Crystal; Case; Method; Remark; Result
RhCl(PF3)2(a) → Rh(PF3)2(a) + Cl(a) on the Rh(100) facet; -; RPBE//rev-vdW-DF2; "a bond is so stretched that an adsorbate may be little more than its pieces; it probably has a faster way to split"; forward activation barrier from the adsorbed reactant 0.21 eV
wet hydrolysis step breaking the Si–C bond of SiF3–CH2Cl, a low-k film cluster model with or without prior plasma exposure; microsolvated by 3 additional waters, in pure water, associative channel; ωB97M-V/SMD//B3LYP-D4; this method missed its lab check; "activation free energy at 25 °C (largest rise from the reactants or any earlier minimum) 134.8 kJ/mol; log10 k (Eyring, per bond, k in s⁻¹, 25 °C, pure water) -10.8"
zinc-blende ZnTe; nickel-for-zinc substitution, N↑ − N↓ equivalent to 2 μB at q = 0 and 1 μB at q = -1; HSE06; such energies were too low in their lab check; "vertical PL energy, conduction band electron captured by the defect at q = 0 1.08 eV; vertical optical ionization energy, electron to the conduction band, initial charge state -1 1.40 eV; vertical emission energy for radiative capture of a hole by the defect in charge state -1 0.84 eV; vertical optical ionization energy, hole to the valence band, initial charge state 0 1.16 eV"
SrO/BaO superlattice (rock salt, (111) orientation); alternating 2 and 2 cation layers, zero-stress cell, space group R-3m, pseudocubic axes a ≤ b ≤ c, single domain, 0 K, constant strain; PBEsol; not checked against measurements; "mean static dielectric constant ε0 39.1; static dielectric constant perpendicular to the layers 35.6; εs along a 39.1; static permittivity εb 39.1; εc(0) 39.1"